We ran r2SCAN meta-GGA on Ti₄Zn₅Ga [C2/m] and found that its resistivity times mean free path along worst axis is 41.5 ×10⁻¹⁶ Ω m².
We ran r2SCAN meta-GGA on TmRu2Si2 [I4/mmm] and found that its resistivity times mean free path along worst axis is 15.7 ×10⁻¹⁶ Ω m².
When Hf₂RuRh [Pmma] is calculated with r2SCAN meta-GGA, the resistivity times mean free path along worst axis is 11.3 ×10⁻¹⁶ Ω m².
We ran r2SCAN meta-GGA on ScTi₃ [Pmm2] and found that its resistivity times mean free path along worst axis is 24.8 ×10⁻¹⁶ Ω m².
When Zr₄TiNi [P4/mcc] is calculated with r2SCAN meta-GGA, the resistivity times mean free path along worst axis is 22.8 ×10⁻¹⁶ Ω m² and the spin polarisation of current is 6 %.
We ran r2SCAN meta-GGA on Cu₂Cr₃HfSe₈ [R3̄m] and found that its resistivity times mean free path along worst axis is 45.2 ×10⁻¹⁶ Ω m² and its spin polarisation of current is 30 %.
When Y3O [P6322] is calculated with r2SCAN meta-GGA, the resistivity times mean free path along worst axis is 58.7 ×10⁻¹⁶ Ω m².
When Sr₃Pd₃Al [C2/m] is calculated with r2SCAN meta-GGA, the resistivity times mean free path along worst axis is 37.5 ×10⁻¹⁶ Ω m².